First-principles data

| crystal | symmetry | system | theory | result |
|---|---|---|---|---|
| gaseous SiMe3(nPr)⁺ | - | doublet, cation of: trimethyl(propyl)silane | ωB97X-D3(BJ) | minimum center–ligand bond length r(Si–C) 1.841 Å; maximum centre-to-ligand Si–C distance 2.214 Å; smallest carbon–silicon–carbon angle 99 deg; max. bond angle C-Si-C 117 deg |
| gaseous SiMe2(nBu)⁻ | - | singlet, anion of: butyldimethylsilicon | ωB97X-D3(BJ) | minimum center–ligand bond length r(Si–C) 1.947 Å; maximum centre-to-ligand Si–C distance 1.955 Å; smallest carbon–silicon–carbon angle 96 deg; max. bond angle C-Si-C 100 deg |
| gaseous SiCp(NMe2)3 | - | - | PBE0-D3(BJ) | shortest Si–C bond distance between the central atom and a ligand 1.916 Å; max. Si-C bond length (central atom to ligand) 3.515 Å; shortest Si–N bond distance between the central atom and a ligand 1.710 Å; max. Si-N bond length (central atom to ligand) 1.726 Å; IAO partial charge of the central Si atom 1.42 e; net Bader charge on the Si center 3.07 e |
| gaseous SiMe3(OMe)⁺ | - | doublet, cation of: methoxytrimethylsilane | ωB97X-D3(BJ) | minimum center–ligand bond length r(Si–C) 1.834 Å; maximum centre-to-ligand Si–C distance 2.165 Å; Si–O separation 1.603 Å; smallest carbon–silicon–carbon angle 101 deg; max. bond angle C-Si-C 121 deg; θ_min(C–Si–O) 96 deg |
| CSi | P63mc, no. 186 | 4H polytype, in shear on (11-22) along [11-2-3], other stresses relaxed | r²SCAN | d_min(Si–C) at peak stress (neighbor pairs of the unstrained lattice) 1.8 Å; largest separation of initially neighbouring silicon and carbon atoms at the highest stress reached 2.18 Å |
| gaseous SiMe2(vinyl)⁺ | - | singlet, cation of: dimethyl(vinyl)silicon | ωB97X-D3(BJ) | minimum center–ligand bond length r(Si–C) 1.800 Å; maximum centre-to-ligand Si–C distance 1.823 Å; smallest carbon–silicon–carbon angle 119 deg; max. bond angle C-Si-C 121 deg |